Calculations on the gas-phase ion-pair formation e⁻ + AlMe(dmae) → Al(dmae)⁺ + CH3⁻ + e⁻ (dmae: 2-dimethylaminoethoxo) with ωB97M-V//ωB97X-D3(BJ) (remark: not checked against measurements) yield a 0 K thermochemical limit for the reaction of 8.49 eV.